We ran rev-vdW-DF2 on an ordered monolayer of the sulfonic acid C10H5F17O3S (R-SO3H → RSO3* + ½ H2, R = 1H,1H,2H,2H-perfluorodecyl) on bare Mo(110) (2.86 molecules per nm², 1 per cell) (remark: this kind of calculation missed its lab check; such tilts were far too large) and found that its θ_tilt of the chains (vs surface normal) is 48 °.

When an ordered monolayer of the phosphonic acid C11H26NO3P (R-PO(OH)2 → RPO3H* + H*, R = 11-aminoundecyl, H* on a surface anion) on uncovered (110) surface of SnO₂ with the rutile structure (2.33 molecules per nm², 1 per cell) is calculated with rev-vdW-DF2 (remark: this kind of calculation missed its lab check; sensitive to the slab's thickness; such tilts were far too large; protons moved, so the layer isn't quite the equation's product), the θ_tilt of the chains (vs surface normal) is 65 °.

When an ordered monolayer of the phosphonic acid C8H19O3P (R-PO(OH)2 → RPO3H* + H*, R = octyl, H* on a surface anion) on bare MgO(100) (3.79 molecules per nm², 1 per cell) is calculated with rev-vdW-DF2 (remark: this kind of calculation missed its lab check; such tilts were far too large), the θ_tilt of the chains (vs surface normal) is 50 °.

When an ordered monolayer of the carboxylic acid C12H25NO2 (R-COOH → RCOO* + H*, R = 11-aminoundecyl, H* on a surface anion) on bare wurtzite ZnO(10-10) (2.98 molecules per nm², 1 per cell) is calculated with rev-vdW-DF2 (remark: this kind of calculation missed its lab check; such tilts were far too large), the θ_tilt of the chains (vs surface normal) is 57 °.

When an ordered monolayer of the carboxylic acid C12H25NO2 (R-COOH → RCOO* + H*, R = 11-aminoundecyl, H* on a surface anion) on pristine (101̄0) face of AlN (3.24 molecules per nm², 1 per cell) is calculated with rev-vdW-DF2 (remark: this kind of calculation missed its lab check; such tilts were far too large), the θ_tilt of the chains (vs surface normal) is 53 °.

We ran rev-vdW-DF2 on an ordered monolayer of the sulfonic acid C10H5F17O3S (R-SO3H → RSO3* + ½ H2, R = 1H,1H,2H,2H-perfluorodecyl) on pristine (111) facet of Al (2.42 molecules per nm², 1 per cell) (remark: this kind of calculation missed its lab check; such tilts were far too large) and found that its θ_tilt of the chains (vs surface normal) is 57 °.

We ran rev-vdW-DF2 on an ordered monolayer of the amine C6H7N (R-NH2 → RNH2*, R = phenyl) on uncovered (110) surface of TiO₂ with the rutile structure (2.61 molecules per nm², 1 per cell) (remark: this kind of calculation missed its lab check; sensitive to the slab's thickness; such tilts were far too large) and found that its θ_tilt of the chains (vs surface normal) is 57 °.

We ran rev-vdW-DF2 on an ordered monolayer of the alkyne C12H5F17 (R-C≡CH → RCC* + ½ H2, R = 1H,1H,2H,2H-perfluorodecyl) on pristine (0001) facet of Ru (2.65 molecules per nm², 1 per cell) (remark: this kind of calculation missed its lab check; such tilts were far too large) and found that its θ_tilt of the chains (vs surface normal) is 49 °.

When an ordered monolayer of the alkyne C14H26 (R-C≡CH → RCC* + ½ H2, R = dodecyl) on pristine (111) facet of Ag (4.63 molecules per nm², 1 per cell) is calculated with rev-vdW-DF2 (remark: this kind of calculation missed its lab check; such tilts were far too large), the θ_tilt of the chains (vs surface normal) is 39 °.

When an ordered monolayer of the carboxylic acid C12H25NO2 (R-COOH → RCOO* + ½ H2, R = 11-aminoundecyl) on pristine (111) facet of Rh (4.02 molecules per nm², 1 per cell) is calculated with rev-vdW-DF2 (remark: this kind of calculation missed its lab check; such tilts were far too large), the θ_tilt of the chains (vs surface normal) is 45 °.

We ran rev-vdW-DF2 on an ordered monolayer of the thiol C12H26S (R-SH → RS* + ½ H2, R = dodecyl) on pristine (100) face of ZrN (4.77 molecules per nm², 1 per cell) (remark: this kind of calculation missed its lab check; such tilts were far too large) and found that its θ_tilt of the chains (vs surface normal) is 28 °.

When an ordered monolayer of the phosphonic acid C18H39O3P (R-PO(OH)2 → RPO3* + H2, R = octadecyl) on pristine (0001) facet of Co (3.81 molecules per nm², 1 per cell) is calculated with rev-vdW-DF2 (remark: this kind of calculation missed its lab check; such tilts were far too large), the θ_tilt of the chains (vs surface normal) is 46 °.

When an ordered monolayer of the carboxylic acid C11H5F17O2 (R-COOH → RCOO* + ½ H2, R = 1H,1H,2H,2H-perfluorodecyl) on bare θ-TaN(0001), ending in Ta (3.36 molecules per nm², 1 per cell) is calculated with rev-vdW-DF2 (remark: this kind of calculation missed its lab check; such tilts were far too large; a carboxylate has bent over, and binds through its carbon too), the θ_tilt of the chains (vs surface normal) is 37 °.

We ran rev-vdW-DF2 on an ordered monolayer of the phosphonic acid C10H6F17O3P (R-PO(OH)2 → RPO3H* + ½ H2, R = 1H,1H,2H,2H-perfluorodecyl) on pristine (111) facet of Pt (3.75 molecules per nm², 1 per cell) (remark: this kind of calculation missed its lab check; such tilts were far too large) and found that its θ_tilt of the chains (vs surface normal) is 30 °.

When an ordered monolayer of the amine C10H6F17N (R-NH2 → RNH2*, R = 1H,1H,2H,2H-perfluorodecyl) on bare Ga₂O₃(010) in its β phase (1.46 molecules per nm², 1 per cell) is calculated with rev-vdW-DF2 (remark: this kind of calculation missed its lab check; such tilts were far too large), the θ_tilt of the chains (vs surface normal) is 75 °.

When an ordered monolayer of the alcohol C8H18O (R-OH → RO* + ½ H2, R = octyl) on pristine (111) facet of Ni (3.85 molecules per nm², 1 per cell) is calculated with rev-vdW-DF2 (remark: this kind of calculation missed its lab check; such tilts were far too large), the θ_tilt of the chains (vs surface normal) is 48 °.

We ran rev-vdW-DF2 on an ordered monolayer of the carboxylic acid C12H25NO2 (R-COOH → RCOO* + ½ H2, R = 11-aminoundecyl) on pristine (100) face of TiN (3.74 molecules per nm², 1 per cell) (remark: this kind of calculation missed its lab check; such tilts were far too large) and found that its θ_tilt of the chains (vs surface normal) is 48 °.